Calculated properties

* ordered Hf1.5Zr0.5In (P-3m1): revTPSS (remark: doubtful: it includes the strain energy of another functional's geometry) E_f -0.20 eV/atom
* intermetallic MgYIr2Ga2 (P-3m1): rev-vdW-DF2 E_f -0.66 eV/atom
* TiCoSi (titanium cobalt silicide) (P-62m): DFT-PBEsol E_f -0.86 eV/atom
* CaCuN (calcium copper nitride) (P4_2/mmc): DFT (LDA) E_f -0.79 eV/atom
* ordered Sc0.5Al0.5N (C2/m): DFT-PBEsol E_f -1.62 eV/atom
* intermetallic TaPdZn2 (P4/mmm): r2SCAN+SOC E_f -0.25 eV/atom
* Rb2P5N (Fmmm): PET-OMat-S+D3(BJ) (machine-learned potential) E_f 0.10 eV/atom
* InPSSe3 (P1): DFT-PBEsol E_f -0.27 eV/atom
* HfTi2NbN4 (hafnium titanium niobium nitride) (P3m1): mBEEF E_f -1.58 eV/atom
* AgCuAl2Te4 (silver copper aluminum telluride) (I-42m): DFT-r2SCAN E_f -0.41 eV/atom
* Ga8N5P3 (P3m1): DFT-PBEsol E_f -0.29 eV/atom
* MgAs2O6 (P-31m): DFT-r2SCAN E_f -1.77 eV/atom
* Sc7InN8 (P4/mmm): DFT-PBEsol E_f -1.77 eV/atom
* La2Zn2Al4SiGe (Amm2): DFT-PBEsol E_f -0.48 eV/atom
* Sc2ZnSnO6 (R3): DFT-PBEsol E_f -2.58 eV/atom
* CdSiO3 (R-3): DFT-PBEsol E_f -2.09 eV/atom; vs experimental value: CdSiO3 (phase not stated): formation enthalpy -283.9 kcal/mol (298 K)
* LuScSe2BrCl (Pmm2): DFT (LDA) E_f -1.96 eV/atom
* ordered Sc0.25Ga0.5Al0.25N (P-4m2): MACE-MPA-0 (machine-learned potential) E_f -0.97 eV/atom
* Si2GeSn (Cm): DFT-r2SCAN E_f 0.41 eV/atom
* MgTeSe4 (P2/c): DFT-HSE06 E_f -0.25 eV/atom
* ordered Hf0.2Ti0.8Se2 (P-3m1): N12 (remark: doubtful: it includes the strain energy of another functional's geometry) E_f -1.07 eV/atom
* Hf2ZrTaSe2Te6 (P1): rVV10 E_f -0.75 eV/atom
* Ca2PbSnO6 (calcium lead tin oxide) (P2_1/c): optB86b-vdW (remark: doubtful: it includes the strain energy of another functional's geometry) E_f -2.27 eV/atom
* InGa2Al3Sb6 (indium gallium aluminum antimonide) (Pmm2): DFT-PBEsol E_f -0.10 eV/atom